According to LDA, a P-for-S substitution (P_S) (3-fold site) in marrite (AgPbAsS₃) (1 in 12) (remark: doubtful: it includes the strain energy of another functional's geometry) has a substitution energy E_sub of 1.52 eV.
At the AM05 level, a Zn-for-Ni substitution (Zn_Ni) in rhombohedral magnesium nickel arsenide (Mg₂Ni₃As) [R3̄m] (1 in 12) (remark: doubtful: it includes the strain energy of another functional's geometry) shows a substitution energy E_sub of 0.59 eV.
At the r2SCAN-L level, Sb substituting for W (site 1 of 3) in W3MoS5Te3 [P3m1] (1 in 9) (remark: doubtful: it includes the strain energy of another functional's geometry) shows a substitution energy E_sub of 4.28 eV.
At the rev-vdW-DF2 level, Y substituting for La in La2Rh2In [P4/mbm] (1 in 12) (remark: doubtful: it includes the strain energy of another functional's geometry) shows a substitution energy E_sub of -0.15 eV.
At the GGA-PBEsol level, a Pd-for-Si substitution (Pd_Si) in orthorhombic SiSe₂ [Ibam] (1 in 16) (remark: doubtful: it includes the strain energy of another functional's geometry) shows a substitution energy E_sub of 2.25 eV.
At the r2SCAN+rVV10 level, a Mn-for-Si substitution (Mn_Si) in chalcopyrite ZnSiP₂ (1 in 10) shows a substitution energy E_sub of 1.27 eV.
According to r²SCAN, a Sn-for-Sb substitution (Sn_Sb) in tetragonal Al₂PSb [I4̄2d] (1 in 16) has a substitution energy E_sub of 1.70 eV.
According to HSE, an As-for-Ge substitution (As_Ge) in orthorhombic zirconium germanide (ZrGe) [Pnma] (1 in 16) (remark: doubtful: it includes the strain energy of another functional's geometry) has a substitution energy E_sub of -0.10 eV.
According to GGA-PBEsol, a P-for-Si substitution (P_Si) (site 7 of 7) in monoclinic GeSi₁₃ [Cm] (1 in 65) has a substitution energy E_sub of 0.17 eV.
According to r²SCAN, a Cl-for-O substitution (Cl_O) (next to 2 Si) in cubic V₂Si₂O₇ [Fd3̄m] (1 in 28) has a substitution energy E_sub of 5.72 eV.
At the GGA-PBEsol level, Ag substituting for Cd in NaCuCdS2 [P3m1] (1 in 9) (remark: doubtful) shows a substitution energy E_sub of 0.66 eV.
At the HSE level, In substituting for Zn in La2FeZnC [P4/mmm] (1 in 6) (remark: doubtful: it includes the strain energy of another functional's geometry) shows a substitution energy E_sub of -5.92 eV.
At the r2SCAN+D3(BJ)-ATM level, a Mg-for-Li substitution (Mg_Li) in orthorhombic potassium lithium copper bromide (KLiCu₂Br₄) [I222] (1 in 4) shows a substitution energy E_sub of 2.18 eV.
According to r2SCAN-L, a Hg-for-Ga substitution (Hg_Ga) in cubic TiCoPdGa intermetallic [F4̄3m] (1 in 8) (remark: doubtful: it includes the strain energy of another functional's geometry) has a substitution energy E_sub of 1.55 eV.
According to MACE-MPA-0 (machine-learned potential), an As-for-S substitution (As_S) (site 1 of 2) in monoclinic PbSnSSe [Cm] (1 in 9) has a substitution energy E_sub of 1.02 eV.
According to LDA, a Rh-for-Nb substitution (Rh_Nb) in beta-Nb₂C (1 in 18) (remark: doubtful: it includes the strain energy of another functional's geometry) has a substitution energy E_sub of 0.99 eV.